monoclinic W2P(100) surface in P21/m, #11
functional: DFT (r2SCAN)
surface energy per unit area: 2.3 J m-2

MnGa3Nb12O35F in P1, (001) surface
functional: DFT (r2SCAN)
remark: may be polar
surface energy per unit area: 0.8 J m-2

triclinic GdBi11O12(CO3)(SO3)5(-313) surface in P1, #1
functional: DFT (r2SCAN)
surface energy per unit area: 0.6 J m-2

orthorhombic Ba4Zn5As4O3(211) surface in Pmna, #53
functional: DFT (r2SCAN)
remark: may be polar
surface energy per unit area: 0.7 J m-2

tetragonal YCu4Al8(100) surface in I4/mmm, #139
functional: DFT (r2SCAN)
surface energy per unit area: 1.1 J m-2

orthorhombic CaPb2S3(130) surface in Immm, #71
functional: r²SCAN+rVV10
surface energy per unit area: 0.5 J m-2

hexagonal Pd5Pb(10-10) surface in P6/mmm, #191
functional: DFT (r2SCAN)
remark: perhaps lowered by a distortion
surface energy per unit area: 1.0 J m-2

monoclinic Nb2PtTe6(20-1) surface in C2/m, #12
functional: r²SCAN+D4
surface energy per unit area: 0.2 J m-2

CuInSnS4 thiospinel(121) surface in Imma, #74
functional: DFT (r2SCAN)
surface energy per unit area: 0.5 J m-2

TlInF4 in Pbcm, (100) surface
functional: DFT (r2SCAN)
surface energy per unit area: 0.1 J m-2

hexagonal Ti4WC4N(10-13) surface in P63/mmc, #194
functional: DFT (r2SCAN)
surface energy per unit area: 3.0 J m-2

monoclinic Cd2Be3Se4S(100) surface in P21, #4
functional: r²SCAN+rVV10
surface energy per unit area: 0.5 J m-2

hexagonal Cd3Al7B12(0001) surface in P-6m2, #187
functional: DFT (r2SCAN)
surface energy per unit area: 0.3 J m-2

Mg2Mo3O8 in P63mc, (0001) surface
functional: r²SCAN+U
remark: may be polar
surface energy per unit area: 1.4 J m-2

hexagonal La6MoSb2(11-21) surface in P-62m, #189
functional: DFT (r2SCAN)
surface energy per unit area: 0.7 J m-2

cubic La6ZnSnN2(111) surface in Fm-3m, #225
functional: DFT (r2SCAN)
surface energy per unit area: 1.1 J m-2